Task: estimate the r2SCAN+U result for Sr₂Cu(AsO₄)₂ (C2/m, no. 12).
Answer: maximum sphere-projected spin moment 0.71 Bohr magnetons